First-principles data

## CaTl3 (Pm-3m)
RPBE + Boltzmann transport with electron-phonon scattering results
remark: the same calculation in r2SCAN missed its lab check on Hall coefficients for a constant mean free path
ordinary weak-field Hall coefficient at 295 K (negative if electron-like): -1.08 ×10⁻¹⁰ m³/C
phonon-limited Hall mobility at 295 K: 4.9 cm²/(V s)

## otherwise H-terminated Si(110), reaction GeH4(g) → GeH3* + H* (dissociative adsorption; GeH3 goes to the Si atom and H to the Ge atom) at two bonded surface atoms (bare Si and bare Ge), 1.25 nm² surface cell
RPBE//r²SCAN+rVV10 results
remark: not checked against measurements
adsorption energy before reaction (negative if bound): 0.15 eV
reaction energy (from the separated reactants to the product, at the best site found): -1.42 eV

## BaSb2 (P21/m), r2SCAN structure, axes b < a < c
LAK results
remark: without dispersion, so weakly bound layers or chains may lie too far apart; its Fermi surface is small, so slight doping could change this greatly
mean Fermi velocity: 3.17 ×10⁵ m/s

## gaseous MgH(NEtMe)⁺, doublet, cation of: (ethylmethylamido)hydridomagnesium
ωB97X-D3(BJ) results
zero-point energy: 3.094 eV

## bare TiN(100), reaction HfCl4 → HfCl3* + Cl* at a full inhibitor layer of butanal (bound by butanal → C4H7O* + ½ H2; 5.6 per nm²), 1.78 nm² cell, gas at 10 Pa
transition-state theory on optB88-vdW//r²SCAN+rVV10 results
remark: not checked against measurements; an unconfirmed saddle; other bonds change too; with estimated vibrations
Arrhenius activation energy of the reaction from the adsorbed state (250 °C): 0.05 eV
log10 of the rate constant of the reaction from the adsorbed state in s⁻¹ (250 °C): 11.2
log10 of the reverse rate constant in s⁻¹ (250 °C): 5.5
log10 of the forward rate per site in s⁻¹, ignoring the reverse reaction (250 °C): 3.2

## reaction NbO(NH2)2(g) + e⁻ → Nb(NH2)2⁺(g) + O(g) + 2e⁻
PBE0-D3(BJ)//ωB97X-D3(BJ) results
remark: not checked against measurements
thermochemical threshold energy at 0 K: 13.92 eV

## gas-phase dissociative ionization e⁻ + Rh(CO)(CNMe) → Rh(CNMe) + CO⁺ + 2 e⁻, CNMe: methyl isocyanide
PBE0-D3(BJ)//ωB97X-D3(BJ) results
remark: not checked against measurements
thermochemical threshold energy at 0 K: 15.90 eV

## reaction Cu(dmap)2* → Cu(CH3N(CH3)CH2C(CH3)O)(dmap)* + H* on Al-terminated θ-CuAl2(001), dmap: 1-dimethylamino-2-propoxide
harmonic transition-state theory on r²SCAN+rVV10//rev-vdW-DF2 results
remark: the same calculation in rev-vdW-DF2 missed its lab check on barriers; the barrier may be too low, as DFT didn't follow the whole path
log10 of the forward rate constant in s⁻¹ (200 °C): 1.0
log10 of the forward rate constant in s⁻¹ (300 °C): 3.2
log10 of the forward rate constant in s⁻¹ (400 °C): 4.8
log10 of the reaction probability per collision from the gas (300 °C): 0.0

## a-InGaZnO4 (cooling rate 270 K/ps), Ga atom (bonded to 4 O; 2.60 Å from the defect) at interstitial H (charge +1; as a hydroxyl; nearest metals Zn at 2.5 Å, Ga at 2.6 Å, In at 2.6 Å, Zn at 2.9 Å and In at 3.1 Å)
r2SCAN meta-GGA results
remark: not checked against measurements; a learned potential made the glass; without the cell's charged background, about 0.2 eV higher per unit of positive charge; with the core hole its sign may differ
initial-state Ga 1s binding-energy shift (relative to its element's mean in the defect-free film): 0.05 eV
initial-state Ga 1s binding-energy shift (relative to the same atom without the defect): 0.24 eV

## isolated system of one neutral beryllium atom and one neutral zinc atom, zero of energy at infinitely separated atoms, lowest electronic state obtained
scalar-relativistic Hartree-Fock results
remark: not checked against measurements
interaction energy (2.4 Å apart): 0.317 eV

## WF6 (No. 62)
RPBE//rev-vdW-DF2 results
remark: not checked against measurements; has imaginary modes
energy of formation: -2.64 eV per atom
measured: WF6 (phase not stated): formation enthalpy -418.2 kcal/mol (solid, referred to 298 K, above its melting point)

## the intermediate in the aqueous cleavage of the Si-N bond of Si(OH)3-NHSi(CH3)3 (a cluster model of SiCN) by acid hydrolysis with H3O⁺, 3 further explicit waters, etchant at 1 mol/L, associative path; at this point: adduct
B3LYP-D4/C-PCM results
Si-N distance (bond to the leaving group): 1.910 Å

## otherwise H-passivated 4H-SiC(000-1) surface with bilayer-high steps, reaction SiHCl3(g) → SiCl3* + H* (dissociative adsorption; SiCl3 goes to the C atom and H to the Si atom) at an atom of a step's edge and the lower terrace's nearest (bare Si and bare C), 2.62 nm² surface cell
HSE06-D3(BJ)//r²SCAN+rVV10 results
remark: not checked against measurements
adsorption energy before reaction (negative if bound): -0.80 eV
reaction energy (from the separated reactants to the product): -2.54 eV
reaction energy (from the separated reactants to the product, at the best site found): -3.99 eV

## transition state of the gas-phase abstraction Pt(MeCp)(CH3)3 + H → Pt(cyclo[C(CH2)CHCHCHCH])(CH3)3 + H2, doublet pathway
ωB97X-D3(BJ) results
C-H distance (breaking bond): 1.32 Å
C-H Mayer bond order (breaking bond): 0.51
H-H distance (forming bond): 0.97 Å
H-H Mayer bond order (forming bond): 0.48

## GeSi3 (No. 115), Gd(Si) defect, ordered alloy, Wyckoff position 2g with 2 Si and 2 Ge neighbors at an average distance of 2.38 Å
r2SCAN meta-GGA results
remark: may be far off, from a poor partition
Bader charge of the Gd atom (defect charge +1): 1.46 e
Bader charge of the Gd atom (defect charge 0): 1.51 e
Bader charge of the Gd atom (defect charge -1): 1.55 e

## reaction Ni(CO)4* → Ni(CO)3* + CO* on Al/Ni-terminated NiAl(110) precovered with 4.3 C2H5 per nm², surface cell area 0.94 nm²
rev-vdW-DF2 results
remark: this method missed its lab check on clean surfaces' barriers; the layer rearranges into a higher form than its reference, and a lower one may exist
activation barrier from the adsorbed reactant: 0.70 eV
energy of the transition state relative to the gas-phase reactant: 0.43 eV

## gas-phase dissociative electron attachment e⁻ + Se(vinyl) → Se⁻ + C2H3
CCSD(T)//ωB97X-D3(BJ) results
remark: not checked against measurements
thermochemical threshold energy at 0 K: 1.17 eV

## amorphous SiO2 with 4.1 Si-CH3 per nm², etch step (*O)3Si(CH3) + HF(g) + H2O(g) → (*O)2SiF(CH3) + *OH + H2O(g) (HF breaking the Si-O back bond, with H2O as the proton's relay), at the Si that starts bonded to O at 1.61, O at 1.64, O at 1.66 and C at 1.84 Å, whose 1.66 Å bond breaks, 1.45 nm² cell
HSE06-D3(BJ)//r²SCAN+rVV10 with a ωB97M-V cluster correction results
remark: not checked against measurements; a better way to the gas may need less; may include the release of crowding strain; one patch of a glass that a learned potential made; one site of one small amorphous model
desorption energy of the gaseous product: 0.62 eV

## exit-channel complex of the gas-phase NbF5 + TiCl4 → NbClF4 + TiCl3F ligand exchange, spin multiplicity 1
ωB97M-V//ωB97X-D3(BJ) results
remark: not checked against measurements
enthalpy at 298 K relative to the separated reactants: -43.9 kJ/mol

## amorphous gallium-zinc oxide (1:2 Ga:Zn), O atom (neighbours Ga at 1.93 Å (which has 3 O), Zn at 1.99 Å (4 O), Zn at 2.00 Å (4 O), Zn at 2.08 Å (3 O); 2.46 Å from the defect) at an O vacancy holding one H (charge 0; as H on metal; the missing O was bonded to 1 Ga and 3 Zn; nearest metals Zn at 1.7 Å, Zn at 1.9 Å, Zn at 2.3 Å, Ga at 2.7 Å and Zn at 3.3 Å)
r2SCAN meta-GGA results
remark: not checked against measurements; a learned potential made the glass; this form is never the stable one in HSE06
isotropic ¹⁷O hyperfine coupling: -69.0 MHz
principal ¹⁷O hyperfine value (smallest in size): -57.6 MHz
principal ¹⁷O hyperfine value (middle in size): -58.2 MHz
principal ¹⁷O hyperfine value (largest in size): -91.1 MHz

## isolated system of one neutral scandium atom and one neutral copper atom, most stable electronic state found within the spin-unrestricted approach
scalar-relativistic r²SCAN results
remark: spin-contaminated, so the true ground state's may differ
net number of unpaired spins (0.35 Å apart): 0.00

## bare CoSi2(111), ending in a Si-Co-Si trilayer, N atom (in C8H21N2Si; bonded to H, C and Si) of reacted SiH2(NHtBu)2 (split into C8H21N2Si (on Co and Si) and H (on Co and Si)), coverage 0.91 per nm²
PBEsol ΔSCF on r²SCAN+rVV10 geometries results
remark: its lab check passed, but had no case like this; other products may be lower
core-level N 1s binding energy (from the Fermi level, calibrated to one measured line): 397.94 eV

## a-Si3N4 slab terminated by NH2 (4.3 nm⁻²) and NH (4.3 nm⁻²), reaction N-H* + Ru(EtCp)2 → N-Ru(EtCp)* + EtCpH (Ru(EtCp)2 = bis(ethylcyclopentadienyl)ruthenium) at a full inhibitor layer of CF3COOH (bound by CF3COOH + NH2* → C2O2F3* + NH3; 3.4 per nm²), 1.16 nm² slab cell, gas phase at 10 Pa
transition-state theory on r²SCAN+rVV10 results
remark: not checked against measurements; its edge-sharing tetrahedra may be unusually reactive; one patch of a glass that a learned potential made; the slab has a lower form; with estimated vibrations
log10 of the net rate per site in s⁻¹, ignoring competing reactions (150 °C): -39.5
log10 of the net rate per site in s⁻¹, ignoring competing reactions (250 °C): -32.3
log10 of the net rate per site in s⁻¹, ignoring competing reactions (350 °C): -27.3

## O atom transfer from adsorbed MoO2Cl to the Si-terminated (112) surface of tetragonal MoSi2, leaving MoOCl*
harmonic transition-state theory on rev-vdW-DF2 results
remark: this method missed its lab check on barriers; the saddle has no imaginary mode on a rigid slab
log10 of the backward rate constant in s⁻¹ (300 °C, per site at unit coverages): 4.1

## gas-phase ion-pair formation e⁻ + TeH(vinyl) → Te(vinyl)⁺ + H⁻ + e⁻
PBE0-D3(BJ)//ωB97X-D3(BJ) results
remark: not checked against measurements
thermochemical threshold energy at 0 K: 10.21 eV

## amorphous Al2O3 on monolayer MoS2, Al atom (bonded to 1 F at 1.66 Å and 3 O at 1.74 to 1.81 Å; bonded to the added F; 1.9 Å into the amorphous Al2O3 from the interface) at an O dangling bond (backed by one Al) with F in place of the O (charge 0; 0.8 Å into the amorphous Al2O3 from the interface) in a stack
HSE06 ΔSCF on HSE06+D3(BJ) geometries results
remark: atoms' shifts narrowly missed their lab check; one small model of the interface; the frozen core made Al's shifts 12% off in test molecules
core-level Al 2p binding-energy shift (relative to the mean line inside the amorphous Al2O3 without the defect): 0.88 eV

## an isolated pair of neutral Si and Bi atoms, lowest electronic state found, relative to the separate atoms
scalar-relativistic ωB97M-V results
remark: not checked against measurements; lacks spin-orbit coupling, which matters here
interaction energy (1 Å apart): 145.0 eV
interaction energy (1.1 Å apart): 94.46 eV
interaction energy (1.2 Å apart): 62.55 eV
interaction energy (1.3 Å apart): 41.59 eV
interaction energy (1.4 Å apart): 27.36 eV
interaction energy (1.5 Å apart): 17.52 eV

## ZrO2 (P42/nmc), interstitial Pt
DD-RSH-CAM results
distance from the Pt atom to its nearest neighbour, O (charge +5): 1.94 Å
distance from the Pt atom to its nearest neighbour, O (charge +4): 1.97 Å
distance from the Pt atom to its nearest neighbour, O (charge +2): 1.97 Å
distance from the Pt atom to its nearest neighbour, O (charge 0): 1.97 Å

## amorphous gallium-zinc oxide (5:1 Ga:Zn), O atom (bonded to 2 Ga and 1 Zn at 1.79 to 2.05 Å), non-defective cell, melt-quench realization 2
r²SCAN with semicore states results
remark: such values missed their lab check; a learned potential made the glass
quadrupole coupling C_Q of ¹⁷O: 5.31 MHz

## diffusion of the Si self-interstitial along the coincidence interface of B20 CoSi(001) with Ru(0001), CSL-type match of 5:15 surface cells, in-plane rotation 11.6°, Ru strain 2.5% and -1.4%
r2SCAN meta-GGA results
remark: this method missed its lab check; an idealized interface; the host has moments that may be an artifact; not relaxed in its magnetic state; the defect's lowest form includes an antisite, and might come apart; the interface was relaxed in a higher electronic state
segregation energy from the same defect in bulk CoSi (negative if bound): -5.00 eV

## isolated system of one neutral argon atom and one neutral gallium atom, most stable electronic state found within the spin-unrestricted approach
scalar-relativistic r²SCAN results
expectation value of S² (1.1 Å apart): 0.76
expectation value of S² (1.2 Å apart): 0.76
expectation value of S² (1.3 Å apart): 0.76
expectation value of S² (1.4 Å apart): 0.76
expectation value of S² (1.5 Å apart): 0.76
expectation value of S² (1.6 Å apart): 0.76

## SiO2/Si(111) (model 2), Si atom (bonded to 1 H at 1.49 Å and 3 Si at 2.35 to 2.36 Å; 1.6 Å into the Si from the interface) in a stack
HSE06 hybrid DFT results
remark: one small model of the interface
intrinsic-atomic-orbital (IAO) charge of Si (ground state): 0.11 e